the Re adatom defect in free-standing monolayer MoS2 (2H phase) was studied in rev-vdW-DF2 (remark: the same atoms are lower as another defect; not checked against measurements), where its binding energy of the free neutral atom to the sheet (positive if bound) equals 2.36 eV.
the Ta adatom defect in free-standing monolayer WS2 (2H phase) was studied in HSE (remark: the same atoms are lower as another defect; not checked against measurements), where its binding energy of the free neutral atom to the sheet (positive if bound) equals 1.83 eV.